{"compound": "α-cristobalite SiO2(101) with 4.9 single silanols per nm²", "system": "O atom (in C4H10AlO4; bonded to C and Al; accepting an H bond from O) of the adsorbed product of the step O-AlMe(OiPr)* + O3 → O-Al(OiPr)(OOOMe)* (earlier: AlMe2(OiPr) monomer binds at O-H and loses Me as CH4), coverage 0.61 per nm²", "method": "HSE06 ΔSCF on r2SCAN+rVV10 geometries", "remark": "not checked against measurements; the product may have lower forms", "shift in oxygen 1s binding energy from that of oxygen bonded to carbon and aluminum in dimethylaluminium isopropoxide vapour [eV]": 0.31}
{"compound": "gas-phase dissociation Te(vinyl)Cl⁻ → Te(vinyl)⁻ + Cl", "method": "ωB97M-V//ωB97X-D3(BJ)", "remark": "not checked against measurements", "reaction energy for dissociation at 0 K [eV]": 2.31}
{"compound": "diamond cubic elemental silicon", "space_group": "Fd-3m", "system": "Sn–F complex (Sn_Si–F_i), charge 0, spin 1/2, about Cs symmetry, nucleus: Si with 4 Si at 2.33 to 2.36 Å, 5.42 Å from the atom with the most spin, mean of 2 alike", "method": "PBEsol on HSE06 geometries", "remark": "this charge is never the stable one; probably depends on the cell's size; the isotropic part lacks core polarization", "isotropic hyperfine interaction with the ²⁹Si nucleus [MHz]": -32.4, "anisotropic HF interaction constant b for ²⁹Si (defined by A∥ = a + 2b) [MHz]": -1.34}
{"compound": "isolated slab of 8 cation layers cleaved from bulk α-Al2O3 (corundum, R-3c) along the (0001) plane", "system": "indices referred to a 4.8 × 4.8 × 13.0 Å cell, in-plane lattice parameters optimized, as-cut areas used, clean surfaces", "method": "r2SCAN+rVV10", "remark": "the same calculation in HSE06 missed its lab check; the k-mesh can miss a band edge", "ionisation potential from the bulk valence band maximum averaged over the two faces [eV]": 6.97}
{"compound": "dissociative (e,2e) reaction of gas-phase POCl2 leading to neutral PCl2 and the O⁺ ion", "method": "PBE0-D3(BJ)//ωB97X-D3(BJ)", "remark": "not checked against measurements", "thermochemical threshold at 0 K [eV]": 18.60}
{"compound": "amorphous Si3N4 with 4.3 NH2 and 4.3 NH per nm²", "system": "tricarbonyl(1,3-cyclohexadiene)ruthenium adsorbed on a full inhibitor layer of butanal (bound by butanal → C4H8O*; 0.9 per nm²), 1.16 nm² cell", "method": "transition-state theory on ωB97M-V//r2SCAN+rVV10", "remark": "not checked against measurements; one patch of a glass that a learned potential made; the slab has a lower form; with estimated vibrations", "E_a(molecular desorption, 250 °C) in the Arrhenius rate law [eV]": 0.77, "lg(k_des/s⁻¹), molecular desorption, T = 150 °C": 8.8, "lg(k_des/s⁻¹), molecular desorption, T = 250 °C": 10.6, "lg(k_des/s⁻¹), molecular desorption, T = 350 °C": 11.8}
{"compound": "clean Mo(110)", "system": "reaction MoOCl4 → MoOCl3* + Cl* at a full inhibitor layer of bis(dimethylamino)dimethylsilane (bound by SiMe2(NMe2)2 → SiC6H17N2* + ½ H2; 2.0 per nm²), 1.54 nm² supercell, gas pressure 10 Pa", "method": "transition-state theory on r2SCAN+rVV10", "remark": "not checked against measurements; a product has no bond to the surface, and might desorb; an upper limit; the adsorbed precursor is ionized, so this holds only at about one per cell; the inhibitors move aside, over an unknown barrier; with estimated vibrations", "log10 of the net rate per site in s⁻¹ at 250 °C, ignoring competing reactions": 4.2, "log10 of the net rate per site in s⁻¹ at 400 °C, ignoring competing reactions": 4.1, "log10 of the net rate per site in s⁻¹ at 550 °C, ignoring competing reactions": 4.1}
{"compound": "Mn diffusion along the coincidence interface of Cu(111) with Ti-terminated TiN(111)", "system": "matched at 4:3 surface cells, rotated by 30°, TiN strained by -2.4% and -2.4%", "method": "r²SCAN", "remark": "this method missed its lab check; an idealized interface", "Q along [-101] (formation + migration) [eV]": 1.45, "Q along [1-21] (formation + migration) [eV]": 1.45}
{"compound": "InGaZnO4 (amorphous)", "system": "O atom (neighbours Ga at 1.91 Å (which has 5 O), Zn at 1.99 Å (4 O), In at 2.01 Å (5 O)), quenched, defect-free, sample ID 2, 1 eV broadening applied, energy calibrant: measured ZnO peak", "method": "r2SCAN with a full core hole", "remark": "such values missed their lab check; a learned potential made the glass", "leading-edge position of the O K-edge XAS at σ_abs = 0.25 Mb [eV]": 531.24, "absorption-weighted mean photon energy ⟨E⟩ at the O K edge from 528 to 548 eV [eV]": 538.44, "O K-edge NEXAFS peak position (1st of 3) [eV]": 535.8, "energy of the 2nd of 3 maxima in the oxygen K-edge X-ray absorption spectrum [eV]": 540.8, "O K-edge absorption peak energy (3rd of 3 peaks) [eV]": 543.1}
{"compound": "bare, unpassivated (110) NiAl", "system": "surface Ni atom (bonded to 6 Al and 4 Ni, and to 2 C of the adsorbate; level with the adsorbate-free surface's top heavy atom) beside intact adsorbed hexafluoroacetylacetone (enol), θ = 1.08 nm⁻²", "method": "r2SCAN ΔSCF on r2SCAN+rVV10 geometries", "remark": "its lab check passed, but had no case like this", "Ni 2p3/2 BE (vs. E_F, one-point calibration to experiment) [eV]": 853.26, "Ni 2p3/2 BE shift from the substrate signal [eV]": 0.39, "ΔBE_initial(Ni 2p3/2) vs. substrate peak [eV]": 0.27, "core-hole screening contribution to the Ni 2p3/2 BE shift relative to the substrate signal [eV]": 0.12}
{"compound": "the asymmetric 61.9° grain boundary (1 -5 5)/(-7 -1 1) (Σ17) in CsCl-type RuAl", "method": "RPBE", "remark": "not checked against measurements; a lower structure may exist", "grain boundary energy [J/m2]": 1.46}
{"compound": "clean Cu(111)", "system": "(diethylamino)trimethylsilane adsorbed, supercell area of 0.88 nm²", "method": "transition-state theory on r2SCAN+rVV10", "E_a(molecular desorption, 250 °C) in the Arrhenius rate law [eV]": 0.85, "log10 of the frequency factor for molecular desorption in s⁻¹ at 250 °C": 17.6, "lg(k_des/s⁻¹), molecular desorption, T = 150 °C": 7.4, "lg(k_des/s⁻¹), molecular desorption, T = 250 °C": 9.4, "lg(k_des/s⁻¹), molecular desorption, T = 350 °C": 10.7, "lg(k_des/s⁻¹), molecular desorption, T = 450 °C": 11.6}
{"compound": "distorted cubic TaN(100) without adsorbates", "system": "surface Ta atom (bonded to 5 N, and to N of the adsorbate; 0.5 Å below the adsorbate-free surface's top heavy atom) beside intact adsorbed pyridine, θ = 0.65 nm⁻²", "method": "PBEsol ΔSCF on r2SCAN+rVV10 geometries", "remark": "its lab check passed, but had no case like this; the thin slab distorts; the surface is metastable, as it has a lower form; the slab is probably too thin, so it may be 0.4 eV off", "Ta 4f7/2 BE shift from the substrate signal [eV]": -0.07}
{"compound": "HfO2(-111) (monoclinic, hydroxylated, 2.3 terminal OH nm⁻² + 2.3 bridging OH nm⁻²)", "system": "Hf atom (in Br2Hf; bonded to 2 Br, and to 3 O of the surface) of the adsorbed product of the step O-H* + O-HfBr3* → (O)2HfBr2* + HBr (earlier: HfBr4 binds at O-H and loses Br as HBr), θ = 0.76 nm⁻²", "method": "HSE06 ΔSCF on r2SCAN+rVV10 geometries", "remark": "its lab check passed, but had no case like this; its calibration, in a metal, may not carry over; the product may have lower forms; less sure for a transition metal in a compound", "E_B(Hf 4f7/2) (adsorbate-free surface E_vac = 0, calibrated to one experimental line) [eV]": 21.23}
{"compound": "an extra Co atom in organosilicate glass (SiCOH) with one methyl group to each Si", "system": "charge -1, mean over cells' lowest sites", "method": "r²SCAN", "remark": "the glass is a bond-switching model", "q_Bader(Co) [e]": 0.36, "N↑ − N↓ [μB]": 2}
{"compound": "gaseous MoOCl2", "system": "name: dichlorooxomolybdenum", "method": "r2SCAN-D4//ωB97X-D3(BJ)", "remark": "the singlet is spin-contaminated, so the true gap is probably about twice this", "triplet-to-singlet electronic energy change [eV]": 0.18}
{"compound": "TiTaN2", "space_group": "I4_1/amd", "system": "vacancy-assisted Ni migration, atomically ordered alloy, impurity substituting for nitrogen and paired with a vacant nitrogen site", "method": "optB86b-vdW on r2SCAN geometries", "remark": "not checked against measurements; activation energies built on it missed their lab check", "migration energy in the (001) plane [eV]": 2.78, "upper bound on the 3D migration barrier [eV]": 2.84, "highest transition-state energy among the impurity hops, referenced to the ground-state impurity–vacancy complex [eV]": 2.38}
{"compound": "Pca2_1 Hf0.5Zr0.5O2 (111) slab in vacuum (5 cation layers)", "system": "P_s along c, interleaved Hf and Zr atomic layers, double-sided HCl adsorption, 1 per side per 45 Å² cell", "method": "one-shot HSE06 on r2SCAN+rVV10 orbitals and geometries", "remark": "not checked against measurements; sensitive to the arrangement of H", "Δ(E_vac − E_VBM) relative to the bare film (bulk VBM, mean of the two faces) [eV]": 0.92}
{"compound": "B-Ta2O5", "space_group": "C2/c", "system": "interstitial Cl", "method": "DD-RSH-CAM", "remark": "a lower state may be missing; this method missed its lab check", "transition level ε(-/+) measured from the VBM [eV]": 3.40, "transition level ε(-/+) measured down from the CBM [eV]": 2.25}
{"compound": "gaseous SnMe3(SMe)", "method": "PBE0-D3(BJ)", "magnitude of the dipole moment [D]": 2.11, "orbital energy of the HOMO [eV]": -6.33, "calculated frontier orbital energy gap [eV]": 5.87, "zero point energy [kJ/mol]": 385.4, "S°_298 [J/(mol K)]": 460, "wavenumber of the strongest IR-active mode in the harmonic approximation [1/cm]": 783}
{"compound": "hydroxylated monoclinic ZrO2(-111), with 4.5 bridging OH per nm²", "system": "reaction O-H* + Si(nPr)(OMe)3 → O-Si(nPr)(OMe)2* + MeOH (Si(nPr)(OMe)3 = trimethoxy(propyl)silane), 1.33 nm² cell, gas at 10 Pa", "method": "transition-state theory on HSE06-D3(BJ)//r2SCAN+rVV10", "remark": "r2SCAN+rVV10 missed its lab check on sticking probabilities; includes a rearrangement of the surface", "log10 of the net rate per site in s⁻¹ at 150 °C, ignoring competing reactions": 4.3, "log10 of the net rate per site in s⁻¹ at 250 °C, ignoring competing reactions": 4.3, "log10 of the net rate per site in s⁻¹ at 350 °C, ignoring competing reactions": 4.2, "log10 of the net rate per site in s⁻¹ at 450 °C, ignoring competing reactions": 4.2}
{"compound": "YRu2Si2", "space_group": "I4/mmm", "system": "at the r2SCAN equilibrium geometry", "method": "GGA-PBEsol", "Fermi velocity averaged over the Fermi surface [×10⁵ m/s]": 5.68}
{"compound": "amorphous In-Ga oxide (In:Ga = 3:1)", "system": "O atom (bonded to 2 In and 1 Ga; 3.91 Å from the defect) at interstitial H (charge -1; as H on metal; nearest metals In at 1.8 Å, In at 2.0 Å, Ga at 3.3 Å, Ga at 3.4 Å and Ga at 3.5 Å)", "method": "HSE06 on r2SCAN geometries", "remark": "such values missed their lab check; a learned potential made the glass; usually not the lowest form at this charge; includes a lasting rearrangement of the glass", "¹⁷O quadrupolar coupling constant C_Q [MHz]": 5.50}
{"compound": "gaseous NiCl(NH2)", "system": "name: amidochloronickel", "method": "ωB97X-D3(BJ)", "Ni–Cl distance [Å]": 2.114, "Ni–N distance [Å]": 1.773, "θ(Cl–Ni–N) [°]": 180}
{"compound": "clean W(110)", "system": "reaction [C4H11OSi]* + Hf(NMe2)4 → NMe2* + [C4H11OSi]Hf(NMe2)3* (Hf(NMe2)4 = tetrakis(dimethylamido)hafnium) at a full inhibitor layer of methoxytrimethylsilane (bound by SiMe3(OMe) → SiC4H11O* + ½ H2; 2.7 per nm²), 1.48 nm² supercell, gas pressure 10 Pa", "method": "transition-state theory on optB88-vdW//r2SCAN+rVV10", "remark": "not checked against measurements; an unconfirmed saddle; with estimated vibrations", "log10 of the first-order rate constant for reaction of the adsorbed species, in s⁻¹, at 250 °C": -9.9}
{"compound": "gaseous MoH4", "method": "PBE0-D3(BJ)", "energy of the BS singlet above the triplet [kJ/mol]": 46.7}
{"compound": "rutile germanium oxide", "system": "Zn dopant on a Ge site (Zn_Ge), lowest-energy structure taken separately for each charge", "method": "HSE", "remark": "not checked against measurements", "Ω_rel for q = -2 with E_F at the valence-band maximum [Å3]": 8.1, "V_rel (q = -2, E_F = CBM) [Å3]": -8.8, "biaxial strain coefficient of the formation energy ((001) plane, tensile strain positive) in charge state -2, Fermi energy at the valence-band maximum [meV/%]": -153, "rate of change of formation energy with axial tensile strain, stress applied along [100] only, charge -2, electron chemical potential at the valence band maximum [meV/%]": -42}
{"compound": "Ir", "space_group": "Fm-3m", "system": "Co on Ir's site", "method": "RPBE on r2SCAN geometries", "remark": "not checked against measurements", "heat of solution of Co from bulk cobalt [eV]": -0.01}
{"compound": "polar orthorhombic (Pca2_1) ZrO2, Y on 6.25% of cation sites, compensating O vacancies on 1.56% of O sites, uncompensated O vacancies on 1.56% of O sites", "system": "stress-free, one Zr30Y2O62 SQS, homogeneous ferroelectric reversal along the tetragonal-mediated path", "method": "HSE06 on r2SCAN+rVV10 geometries", "calculated electronic band gap (at the transition state) [eV]": 2.06}
{"compound": "gas-phase dissociation SH(NEt2)⁺ → S(NEt2) + H⁺", "method": "ωB97M-V//ωB97X-D3(BJ)", "remark": "not checked against measurements", "reaction energy for dissociation at 0 K [eV]": 8.80}
{"compound": "bixbyite indium sesquioxide", "space_group": "Ia-3", "system": "Ca dopant on an In site (Ca_In), charge 0, spin 1/2, on the In site with 6 O at a mean 2.18 Å, about C1 symmetry, nucleus: In with 6 O at 2.12 to 2.24 Å, 2.23 Å from the atom with the most spin", "method": "HSE", "remark": "a lower, rearranged state exists", "¹¹⁵In nuclear quadrupole coupling constant [MHz]": 184, "η_EFG": 0.47, "Voronoi atomic spin population ρ [electrons]": -0.007, "integrated s spin density inside the atomic PAW sphere [electrons]": -0.003, "site-projected net spin of p character (PAW sphere) [electrons]": -0.006, "d-orbital spin population in the atom's PAW sphere [electrons]": -0.001}
{"compound": "amorphous In-Ga-Zn oxide (In:Ga:Zn = 2:1:2)", "system": "Zn atom (bonded to 4 O; 3.57 Å from the defect) at an O vacancy holding one H (charge -1; as H on metal; the missing O was bonded to 3 In; nearest metals In at 2.1 Å, In at 2.1 Å, In at 2.2 Å, Ga at 3.3 Å and In at 3.3 Å)", "method": "LAK on r2SCAN geometries", "remark": "such values missed their lab check; a learned potential made the glass; metals trap two of the electrons, and in HSE06 such forms are almost never as stable as charge +1", "electric quadrupole interaction constant C_Q(⁶⁷Zn) [MHz]": 15.5}